r2SCAN+rVV10 gives the reaction Al-O + NH3 → Al-NH2 + H-O of one molecule with one Al-O bond in amorphous Al2O3 network (at one 1.91 Å bond picked as typical, with the attacked Al bonded to 5 O, and the leaving O to 4 Al at angles of 91°, 92° and 156° to the bond, at the transition state) (remark: a learned potential made the glass; other bonds change too; the attacked bond doesn't fully break) a d(Al–O) between the attacked and leaving atoms of 2.30 Å, a distance of the molecule's nitrogen atom from the attacked aluminum atom of 1.92 Å, a separation between the incoming molecule's N and the transferred H of 1.63 Å and a separation between the departing oxygen and the hydrogen being transferred of 1.03 Å.
r2SCAN+rVV10 gives the reaction Al-O + H2O → Al-OH + H-O of one molecule with one Al-O bond in amorphous Al3O3N network (at one 1.74 Å bond picked for a low transition state, with the attacked Al bonded to 3 O and 1 N, and the leaving O to 3 Al at angles of 117° and 126° to the bond, with the molecule beside it, before it reacts) (remark: a learned potential made the glass; other bonds change too) a d(Al–O) between the attacked and leaving atoms of 1.76 Å, a distance of the molecule's oxygen atom from the attacked aluminum atom of 2.88 Å, a separation between the incoming molecule's O and the transferred H of 1.03 Å and a separation between the departing oxygen and the hydrogen being transferred of 1.42 Å.
r2SCAN+rVV10 predicts that the reaction Al-O + H2O → Al-OH + H-O of one molecule with one Al-O bond in amorphous Al2SiO5 (at one 1.7 Å bond picked for a low transition state and for a low product, with the attacked Al bonded to 4 O, and the leaving O to 2 Al at an angle of 126° to the bond, in the product) (remark: a learned potential made the glass; other bonds change too; the attacked bond doesn't fully break) has a d(Al–O) between the attacked and leaving atoms of 1.88 Å, a distance of the molecule's oxygen atom from the attacked aluminum atom of 1.94 Å, a separation between the incoming molecule's O and the transferred H of 2.41 Å and a separation between the departing oxygen and the hydrogen being transferred of 0.98 Å.
r2SCAN+rVV10 gives the reaction Al-O + H2O → Al-OH + H-O of one molecule with one Al-O bond in amorphous Zr2Al2O7 network (at one 1.79 Å bond picked for a low product, with the attacked Al bonded to 4 O, and the leaving O to 2 Al and 1 Zr at angles of 112° and 135° to the bond, in the product) (remark: a learned potential made the glass; other bonds change too; the molecule falls apart with no barrier; the attacked bond doesn't fully break) a d(Al–O) between the attacked and leaving atoms of 1.87 Å, a distance of the molecule's oxygen atom from the attacked aluminum atom of 1.96 Å, a separation between the incoming molecule's O and the transferred H of 3.37 Å and a separation between the departing oxygen and the hydrogen being transferred of 0.98 Å.
r2SCAN+rVV10 gives the reaction Al-O + H2O → Al-OH + H-O of one molecule with one Al-O bond in amorphous MgAl2O4 (at one 1.75 Å bond picked for a low product, with the attacked Al bonded to 4 O, and the leaving O to 2 Al and 1 Mg at angles of 96° and 132° to the bond, in the product) (remark: a learned potential made the glass; other bonds change too; the molecule falls apart with no barrier; the attacked bond doesn't fully break) a d(Al–O) between the attacked and leaving atoms of 1.75 Å, a distance of the molecule's oxygen atom from the attacked aluminum atom of 2.17 Å, a separation between the incoming molecule's O and the transferred H of 2.90 Å and a separation between the departing oxygen and the hydrogen being transferred of 0.99 Å.